Q: What does r²SCAN ΔSCF give for a Ga atom (with a share of the trapped electrons; neighbours O at 1.88, 1.93 and 1.95 Å; nearest metal Zn at 2.55 Å; 1.63 Å from the defect) at an O vacancy (charge 0; the missing O was bonded to 1 In, 1 Ga and 2 Zn; nearest metals Ga at 1.6 Å, Zn at 1.8 Å, In at 2.2 Å, Zn at 2.6 Å and Ga at 3.5 Å) in amorphous InGaZnO4 with a low mass density of 5.53 g cm⁻³ (remark: not checked against measurements; a learned potential made the glass)?
A: The Ga 2p core-level binding energy shift relative to the Ga average in the defect-free film is -0.48 eV.